Computed values

Calculations on SrPtBi3 (space group #31) with r²SCAN+rVV10 yield a states at the Fermi level per eV per atom of its element (Sr 4d) of 0.20, a states at the Fermi level per eV per atom of its element (Pt 5d) of 0.25, a states at the Fermi level per eV per atom of its element (Bi 6s) of 0.047 and a states at the Fermi level per eV per atom of its element (Bi 6p) of 0.45.